Compound	Functional	Remark	0 K thermochemical limit for the reaction [eV]
the gas-phase dissociative ionization e⁻ + RhCp(CO)(N2) → RhCp(N2) + CO⁺ + 2 e⁻	ωB97M-V//ωB97X-D3(BJ)	not checked against measurements; a ground state's spin is unsure	16.21
gas-phase DEA reaction SnCl2(OH)2 + e⁻ → SnCl(OH)2⁻ + Cl	PBE0-D3(BJ)//ωB97X-D3(BJ)	not checked against measurements	0.27
RuO2H⁺ (rearranged) + H + 2e⁻ channel in the electron ionization of gas-phase RuO2H2	B2GP-PLYP-D3(BJ)//ωB97X-D3(BJ)	not checked against measurements	12.29
the gas-phase dissociative electron attachment e⁻ + ReO(OMe) → Re(OMe) + O⁻	ωB97M-V//ωB97X-D3(BJ)	not checked against measurements	5.43